Ni₂Cu₃ in C2/m, #12, -3% axial strain along [100] at fixed cross-section
functional: DFT-LDA
computed band gap: 0.0 eV